DFT results

At the GGA-PBEsol level, Hf_Ag in 2H-silver (1 in 36) (remark: doubtful) shows a substitution energy of 0.11 eV.
According to r²SCAN, a (101) slab of AgCuGa₄ intermetallic [P4/mmm, No. 123] (10.2 Å film) has a surface energy of 0.84 J/m².
At the r2SCAN+SOC level, Zn_Ge in CaPtGeSi₂ [I4mm, No. 107] (1 in 9) (remark: doubtful: it includes the strain energy of another functional's geometry) shows a substitution energy of 0.34 eV.
According to r²SCAN, the (100) surface of Sr2ZrTiO6 [I4/m] (5.6 Å film) has a mean distance to the nearest neighbour of 2.016 Å, a distance between the film's outermost nuclei of 4.819 Å and a shortest distance between two atoms of 1.772 Å.
At the r²SCAN level, Ta₃Te₄ (tantalum telluride) [P6₃/m, No. 176] shows a lattice constant a of 10.78 Å, a lattice constant c of 3.636 Å, a density of 9.556 g/cm³, a mean distance to the nearest neighbour of 2.810 Å and a shortest distance between two atoms of 2.789 Å.
At the HSE level, Pb_As (next to 1 As, 2 Co and 1 Fe) in FeCoAs₄ (iron cobalt arsenide) [P2/m, No. 10] (1 in 16) shows a spin polarisation near the Fermi level of 2.54 %, a net spin moment of the cell of 4.933 μB and a largest spin moment on one atom of 1.170 μB.
According to r2SCAN+D3(BJ), a sheet of WMoSSe3 [Pmc21] (3 layers) has a cleavage energy of 0.49 J/m².
According to r²SCAN, V_Ru[0] in Nb₆RuAu intermetallic [Pm3̄, No. 200] (32-atom cell, from the pure elements) has a formation energy of 4.56 eV.